{"compound": "Ag3 Ir1 Sr4", "space_group": "R3̄m", "method": "DFT-PBEsol", "formation energy per atom [eV/atom]": -0.15}
{"compound": "C4H24Cl2N8NiO8Te4", "space_group": "P-1", "method": "r2SCAN+rVV10", "maximum site-projected spin moment [μB]": 1.080}
{"compound": "Cr3PtAu4", "space_group": "P2/m", "system": "+2.4% uniaxial strain along [100], other dimensions held", "method": "PET-OMat-S (machine-learned potential)", "energy difference ΔE with respect to the unstrained lattice [meV/atom]": 6.223, "uniaxial stress (+ tensile, − compressive) [GPa]": 4.740}
{"compound": "B2 MnRh", "method": "DFT (r2SCAN)", "density of states N(E) averaged over approximately EF ± 0.2 eV [states/eV per atom]": 0.849, "Fermi velocity averaged over the Fermi surface [10⁵ m/s]": 3.979, "degree of spin polarisation around EF [%]": 66.77, "maximum site-projected spin moment [μB]": 3.726, "observed": "MnRh (tetragonal CuAu (L1_0) type, P4/mmm): ordered moment 2.3 μB (for Mn, 77 K, neutron diffraction)"}
{"compound": "Ag2 Al1 Ti3", "space_group": "P4/mmm", "method": "DFT (r2SCAN)", "calculated density [g/cm^3]": 6.472, "mean nearest-neighbour distance [angstrom]": 2.819, "cell length a [angstrom]": 2.838, "unit cell dimension c [angstrom]": 12.30, "⟨d⟩ from the Ag site to its 12 NNs [angstrom]": 2.883}
{"compound": "Bi1 Li3 Te4", "space_group": "I4/mmm", "method": "hybrid DFT (HSE06)", "remark": "doubtful", "density of states N(E) averaged over approximately EF ± 0.2 eV [states/eV per atom]": 0.677}
{"compound": "Ge2 S1 Se1", "space_group": "P4/mmm", "method": "DFT-PBEsol", "G_VRH [GPa]": 50.47, "E_VRH [GPa]": 122.0, "elastic constant C11 [GPa]": 134.5, "elastic constant C12 [GPa]": 68.30, "elastic constant C13 [GPa]": 7.32, "elastic constant C33 [GPa]": 194.6}
{"compound": "Co4 Cu1 Pt5", "space_group": "P4/mmm", "system": "biaxially strained by +1% in the (001) plane", "method": "HISS", "calculated electronic band gap [eV]": 0.00}